Computed values

With r2SCAN, we obtain for an SnS-type monolayer of GeS (at +2% strain along the zigzag axis with the other axis held, in a form with no polar shift, on the polar form's lattice) (remark: not checked against measurements) an energy relative to the polar phase of 973.16 meV per 4-atom cell.
With HSE06, we obtain for PbNbS2 (P63/mmc) (r2SCAN structure) a G/A (ballistic) across (0001) of 0.135 ×10¹⁵ S/m², a G/A (ballistic) across (10-10) of 0.375 ×10¹⁵ S/m², a G/A (ballistic) across (11-20) of 0.356 ×10¹⁵ S/m² and a G/A (ballistic) across (10-11) of 0.377 ×10¹⁵ S/m².
With r2SCAN+rVV10, we obtain for Cl2 adsorbed at the hydroxylated (001) surface of anatase TiO2, with a terminal OH density of 4.7 nm⁻² (coverage 0.78 × 10¹⁴ cm⁻², molecular state) (remark: not checked against measurements; the real surface's reconstruction is left out) an E_ads (negative for stable adsorption) of -0.35 eV.
With ωB97M-V/SMD//B3LYP-D4 with no outer waters, we obtain for the aqueous conversion of [Cu(NCS)(H2O)3] (distorted tetrahedral, singlet, ligand bound by 1 N) to [Cu(NCS)(H2O)2] (T-shaped, singlet, ligand bound by 1 N) (balanced by liquid water; ligand, in any protonation state: thiocyanate) (remark: not checked against measurements) a change in standard Gibbs free energy at 25 °C of -10.2 kJ mol⁻¹.
Calculations on indium-doped wurtzite Al0.67Sc0.33N (16.7% of cation sites) (fully relaxed, single Al24Sc16In8N48 SQS) with HSE06 (remark: the same calculation in r2SCAN+rVV10 missed its lab check) yield an ε∞ (E ⊥ c) of 5.02 and an extraordinary component of the high-frequency dielectric tensor, E ∥ c of 5.26.
Calculations on the reaction BuSH → C4H9S* + H* (by C-H scission; BuSH = butanethiol) on bare TiC(100) (1.21 nm² cell) with RPBE//r2SCAN+rVV10 (remark: r2SCAN+rVV10 missed its lab check on barriers) yield an activation energy from the adsorbed state of 1.43 eV and a ΔETS (vs. separated reactants) of 1.53 eV.
With r2SCAN-D4//ωB97X-D3(BJ), we obtain for the gas-phase dissociation IrCp(CO)(SMe2) → Ir(CO)(SMe2) + Cp (remark: not checked against measurements) a bond dissociation energy at 0 K of 3.51 eV.
With r2SCAN+rVV10, we obtain for an unsupported 6-cation-layer ZrO2 (100) slab cleaved from the monoclinic P21/c phase (under -3% biaxial strain, clean surfaces) (remark: this method missed its lab check) a surface relaxation of the metal-layer spacing d_1,2 compared with the bulk crystal (first layer outermost, mean of both surfaces) of -1.6 %, a surface relaxation of the metal-layer spacing d_2,3 compared with the bulk crystal (first layer outermost, mean of both surfaces) of 0.4 % and a surface relaxation of the metal-layer spacing d_3,4 compared with the bulk crystal (first layer outermost, mean of both surfaces) of -0.3 %.
With PBEsol on r2SCAN+rVV10 geometries, we obtain for a ferroelectric orthorhombic (Pca2_1) Hf0.5Zr0.5O2 (001) film sandwiched between short-circuited NiO2-terminated LaNiO3(001) electrodes (8 cation planes thick, ordered alloy, cubic perovskite LaNiO3 strained to fit the film, abrupt single-domain model, polarization counted from cubic fluorite) (remark: not checked against measurements; the electrode is strained by up to 6.2%; an electrode reconstructed; a band edge is near the Fermi level in r2SCAN+rVV10, so carriers may spill into the film) an out-of-plane electric field Ez inside the film (negative if antiparallel to P) of -1.4 MV/cm.
With r2SCAN-D4//ωB97X-D3(BJ), we obtain for electron-impact ion-pair formation from gas-phase SnCl3(NCO) giving SnCl2(NCO)⁺ and Cl⁻ (remark: not checked against measurements) an Eth (thermochemical, 0 K) of 8.64 eV.
Calculations on the removal of one surface atom as Ru(g) on initially unpassivated ruthenium (0001) surface with nitrogen adsorbed to an areal density of 15.9 atoms/nm² (0.76 nm² supercell) with r2SCAN+rVV10 (remark: not checked against measurements; a rebuilt layer, which a real surface needn't reach; an upper bound) yield a removal energy at the easiest site found, with any ligands taken from the surface of 7.85 eV.
With r2SCAN on HSE06 geometries, we obtain for Sn on Al's site in α-Al2O3 (R-3c) (charge 0, spin 1/2, about C3 symmetry, nucleus: Al with 6 O at 1.85 to 2.01 Å, 4.94 Å from the atom with the most spin, mean of 3 alike) (remark: this charge is never the stable one) an aluminum-27 nuclear quadrupole coupling eQV_zz/h of 2.54 MHz and a net spin within the atom's Voronoi cell of 0.001 electrons.
With PBE0-D3(BJ)//ωB97X-D3(BJ), we obtain for SiH3⁻ formation via Ge atom loss upon electron attachment to gas-phase Ge(SiH3) (remark: not checked against measurements; an atom's spin-orbit lowering may be too small) an Eth (thermochemical, 0 K) of 1.04 eV.
Calculations on the reaction AlCpI2* → AlCpI* + I* on Al/Ir-terminated IrAl(110) with RPBE//rev-vdW-DF2 (remark: no saddle was found on the path) yield a maximum energy along the proposed reaction path, relative to the adsorbed reactant of 0.47 eV and an energy of the highest point on the proposed path relative to the gas-phase reactant of -1.21 eV.
Calculations on NH3(ad) → NH2(ad) + H(ad) on Cp/Mo(110) (Cp precoverage 2.3 × 10¹⁴ cm⁻²) (supercell area of 1.75 nm²) with harmonic transition-state theory on optB88-vdW//rev-vdW-DF2 (remark: the same calculation in rev-vdW-DF2 missed its lab check on clean surfaces' barriers; any barrier to entering the layer is left out) yield a log10 of the reactive sticking probability at 300 °C, assuming no blocking by the layer of -0.8.
With r2SCAN+rVV10, we obtain for a Pca2_1 HfO2 (011) slab in vacuum (8 cation layers) (polar axis along c, 2 H2O adsorbed on each surface per 37 Å² cell) (remark: not checked against measurements) a mean bond length in cation plane 1 from the P+ surface of 2.106 Å, a mean bond length in cation plane 2 from the P+ surface of 2.135 Å, a mean bond length in cation plane 3 from the P+ surface of 2.112 Å, a mean bond length in cation plane 4 from the P+ surface of 2.117 Å, a mean bond length in cation plane 5 from the P+ surface of 2.115 Å and a mean bond length in cation plane 6 from the P+ surface of 2.122 Å.